DFT results

PFO(ads) → PO(ads) + F(ads) on the Pt(111) surface by rev-vdW-DF2 -> transition-state P–F bond length for the bond being broken 2.28 Å, modulus of the imaginary harmonic frequency of the transition structure on a rigid slab 202 cm-1, net adsorbate charge at the transition state from Bader analysis -0.14 e, zero-point energy correction to the forward activation energy -0.05 eV